compound	case	method	remark	zero-point correction to the forward barrier (with hydrogen) [eV]	zero-point correction to the forward barrier (with deuterium) [eV]	zero-point correction to the reverse barrier (with hydrogen) [eV]	zero-point correction to the reverse barrier (with deuterium) [eV]	zero-point correction to the reaction energy (with hydrogen) [eV]	zero-point correction to the reaction energy (with deuterium) [eV]
an O dangling bond (backed by one Hf) near the interface of amorphous HfO2 on monolayer WS2	1.4 Å into the amorphous HfO2 from interface 1, total charge 0, reaction: O-H → bare O + H on a nearby anion	r2SCAN+rVV10	one path at one site in one model; the end is hardly a minimum; only H's modes are counted, with one too many at the saddle; not checked against measurements	-0.059	-0.042	-0.051	-0.036	-0.008	-0.006
dangling bond on a Ga atom back-bonded to two As and one O, near the interface between Al2O3 and In0.5Ga0.5As(001) terminated by cations	0.5 Å into the In0.5Ga0.5As from interface 1, the upper cation-terminated (001) face of In0.5Ga0.5As against Al2O3, total charge 0, reaction: Ga-H + HF → Ga-F + H2	r²SCAN	one path at one site in one model; only H's modes are counted, with one too many at the saddle; not checked against measurements	-0.056	-0.040	0.055	0.039	-0.111	-0.079
V_O near the interface of SiO2 on Si0.75Ge0.25(001), Si0.75Ge0.25 lattice-matched in plane to Si	2.0 Å into the amorphous SiO2 from interface 1, total charge 0, reaction: Si-Si + NH3 → Si-NH2 + H-Si	r²SCAN	one path at one site in one model; an end point may not be fully relaxed; may include a change elsewhere in the stack; more than one step, with one saddle converged; the path dips below its end; only H's modes are counted, with one too many at the saddle; not checked against measurements	-0.066	-0.046	0.033	0.023	-0.098	-0.070
N vacancy close to the GaN(0001)/HfO2 interface	1.5 Å into the GaN from interface 1, the Ga face, (0001), of GaN against HfO2, total charge +1, reaction: the N vacancy + H2 → 2 H on its cations	r²SCAN	one path at one site in one model; the start was held apart, and is no minimum; a doubtful saddle; may include a change elsewhere in the stack; no saddle lies above both ends; more than one step, with one saddle converged; the path dips below its end; only H's modes are counted; not checked against measurements	0.000	0.000	0.067	0.048	-0.067	-0.048
a regular Si-O bond near the interface of HfSiO4 on Si(001)	0.1 Å into the Si from interface 1, the upper (001) face of Si against HfSiO4, total charge 0, reaction: Si-O + H2 → Si-H + H-O	r²SCAN	one path at one site in one model; only H's modes are counted; not checked against measurements	0.033	0.024	-0.115	-0.081	0.148	0.105
Si3≡Si• dangling bond near the Al2O3/Si(001) interface	0.5 Å into the Si from interface 2, the lower (001) face of Si against Al2O3, total charge 0, reaction: among the atoms of Si-Cl + H2O, a step that breaks Si-Cl, Al-O and O-H and forms Si-O, Al-Cl and O-H	r²SCAN	one path at one site in one model; a more direct path may be much lower; the products have a lower arrangement; only H's modes are counted, with one too many at the saddle; not checked against measurements	-0.005	-0.004	0.014	0.010	-0.019	-0.013
onefold-coordinated O dangling bond (one Si neighbour) near the interface of SiO2 on Si(111), model 2	0.7 Å into the amorphous SiO2 from interface 2, total charge 0, reaction: O-H → bare O + H in a nearby bond	r²SCAN	one path at one site in one model; only H's modes are counted; not checked against measurements	-0.170	-0.120	-0.052	-0.036	-0.119	-0.084
Si dangling bond with one back bond each to Ge, O and Si near the SiO2/Si0.5Ge0.5(001) interface (Si0.5Ge0.5 strained to Si)	0.7 Å into the Si0.5Ge0.5 from interface 2, total charge -1, reaction: Si-H + H in a bond of the channel → bare Si + H2	r²SCAN	one path at one site in one model; the bonds that change differ from those named; the products have a lower arrangement; only H's modes are counted, with one too many at the saddle; the same calculation in HSE06 missed its lab check	-0.086	-0.061	-0.063	-0.045	-0.022	-0.016